{"compound": "Na3InCr2O6", "space_group": "C2/m", "method": "r2SCAN+U", "electron effective mass me* along the b direction [m_0]": 1.9, "me* at 3° from the ab-plane normal [m_0]": 2.2, "electron effective mass along a direction 3° from [100] [m_0]": 3.0}
{"compound": "PbVTeO6", "space_group": "No. 163", "method": "r²SCAN", "in-plane electron effective mass m*ab [m_0]": 5.8, "electron effective mass along c [m_0]": 5.0}